{"compound": "TaNb7Mn16Sn8", "space_group": "I4mm", "method": "r²SCAN", "net spin moment [μB/atom]": 1.37}
{"compound": "HfTcSb", "space_group": "I4/mmm", "method": "r²SCAN", "net spin moment [μB/atom]": 0.00}
{"compound": "K3DyF6", "space_group": "P2_1/c", "method": "r²SCAN", "remark": "4f moments left out", "net spin moment [μB/atom]": 0.00}
{"compound": "Ga3Se4", "space_group": "P-1", "method": "r2SCAN+rVV10", "net spin moment [μB/atom]": 0.00}
{"compound": "Fe3TeI4", "space_group": "Pc", "method": "r2SCAN+U+rVV10", "net spin moment [μB/atom]": 0.00}
{"compound": "K3InAs2", "space_group": "Ibam", "method": "r2SCAN+rVV10", "net spin moment [μB/atom]": 0.00}
{"compound": "Ag2SeO2", "space_group": "R-3m", "method": "r²SCAN", "net spin moment [μB/atom]": 0.00}
{"compound": "Lu2In3P5", "space_group": "P3m1", "method": "r2SCAN+rVV10", "net spin moment [μB/atom]": 0.00}